Nb3TiC2Sn2 (P3m1, trigonal) by r²SCAN => calculated band gap 0.00 eV
NbNi2Si (Fm-3m) by SevenNet-0 (machine-learned potential) => elastic constant C11 189.9 GPa, elastic constant C12 223.3 GPa, elastic constant C44 21.19 GPa
H4CuO2Cl2 (Pmna), at 7.5 GPa by r2SCAN+D3(BJ) => longest distance from Cl to its first shell of neighbours 2.285 Å, change in volume -16.30 %
AmI3 (P6_3/m, hexagonal) by r²SCAN => formation energy -1.50 eV per atom
CsTaSb2O8 (C2/m, monoclinic) by r²SCAN => formation energy -1.91 eV per atom
CoPdNi (Imm2, orthorhombic), +1.6% biaxial strain in the (001) plane by EAM (force field) => energy relative to the unstrained cell 4.547 meV/atom, mean in-plane stress, positive in tension 3.603 GPa
pyrite PtN2, +1.6% biaxial strain in the (001) plane by TASK => mean electron effective mass 0.49 electron masses
MoAl5 (R-3c) by PET-OMAD-S (machine-learned potential) => energy relative to the P321 structure -1.27 meV/atom
Zr2FeNi9 (P4/mmm, tetragonal) by r²SCAN => net magnetic moment 0.44 μB per atom
YAgO3 (R-3c) by r²SCAN => volume 12.5 Å³ per atom
Ag4Bi (C2/m, monoclinic) by MS-PBEl => density of states within about 0.2 eV of the Fermi level 0.261 states/eV per atom
CsGeSbI6 (P-31m, trigonal) by mBJ => calculated band gap 0.43 eV
CdTi2Mo (P4/mmm) by PET-MAD-S 1.6 (machine-learned potential) => elastic constant C44 56.73 GPa, Poisson's ratio (Hill average) 0.298, longitudinal speed of sound in a polycrystal 4.981 km/s, transverse speed of sound in a polycrystal 2.670 km/s, elastic Debye temperature 344.1 K
Ni3Sn2Sb (Cmcm, orthorhombic) by r²SCAN => density of states within about 0.4 eV of the Fermi level 0.456 states/eV per atom
Bi2Ga2Te3S3 (Pm), on the lattice of Bi2In2Te3S3 by optB88-vdW => calculated band gap 0.17 eV
ordered Cd0.4Hg0.2Mg0.4S0.8Se0.2 (Imm2, orthorhombic) by PBEsol => calculated band gap 0.00 eV